| formula | space group | case | functional | remark | result |
|---|---|---|---|---|---|
| ZrSnF6 | R-3 | - | HSE06 | - | calculated band gap 5.6 eV |
| AlInMg28Cu2O32 | #65 | - | r²SCANh | - | energy of formation -2.8 eV/atom |
| Lu2CTe | #194 | - | r²SCAN+rVV10 | - | volume 20 Å³/atom |
| Sc5CO5 | #12 | - | r2SCAN | - | shear modulus 116 GPa; Young's modulus 285 GPa |
| Rh3Ni4 | #139 | - | r2SCAN | - | net moment 0.9 μB/atom |
| FeV15Si8O56 | R3 | - | r2SCAN | the magnetic order is undecided | largest atomic moment 2.16 μB; magnetisation 0.03 T; lead of parallel spins over the best other order 0.0 meV per magnetic atom |
| TlHf4C3 | #194 | - | r2SCAN | - | volume 15 Å³/atom |
| TiCu4S4 | #121 | (001) surface | RPBE | - | adsorption energy of CO by RPBE -0.40 eV |
| Sr3Cu2Ge3 | Cmcm | - | r2SCAN | - | volume 25 Å³/atom |
| YPd7Au4 | P-1 | - | r2SCAN | - | energy of formation -0.4 eV/atom |
| CaYO4 | #8 | - | HSE06 | - | calculated least direct gap 2.30 eV |
| PbGeS3 | P21/c | - | r2SCAN | - | electronic permittivity by r2SCAN 6.79 |
| Na2GeS3 | #14 | - | HSE06 | - | net moment 0.0 μB/atom |
| GaHg2AgS4 | #121 | - | r2SCAN | - | density 6.19 g/cm³; energy above competing phases 18 meV/atom; cohesive energy 2.73 eV/atom |
| IrHo2Ge | #38 | - | r2SCAN | 4f moments left out | net moment 0.0 μB/atom |
| CePd5As | P4/mmm | (001) surface | r2SCAN | - | work function 5.2 eV |
| Sc2YSb | #63 | - | r²SCAN+rVV10 | - | shear modulus 45 GPa; Young's modulus 111 GPa |
| HfSi2O6 | #136 | - | r2SCAN | - | energy of formation -3.0 eV/atom |
| AgHg2AlSe4 | I-42m | - | HSE06 | - | calculated band gap 0.9 eV |
| Zr4Sc3N8 | #2 | (120) surface | r2SCAN | - | surface energy 1.3 J/m2 |
| Pd3ErS4 | #223 | - | r2SCAN | - | volume 18 Å³/atom |
| Mo6GeSi | #200 | - | r2SCAN | - | volume 15 Å³/atom |
| HfTi4N4 | I4/m | - | r2SCAN | - | energy of formation -1.8 eV/atom |
| nickel thiocyanate | #12 | - | r²SCAN+rVV10 | - | exfoliation energy 15.3 meV/Å²; exfoliation energy without the dispersion term 3.58 meV/Å² |